DFT results

Cs₂PbZnF₆ [Fm3̄m] | r2SCAN+rVV10 | energy of formation -2.81 eV per atom